DFT results

1. Ba2ZrSnO6 (Fm-3m, #225): DFT-PBEsol energy of mixing from BaZrO3 and BaSnO3 in the I4/mcm structure -28.48 meV/atom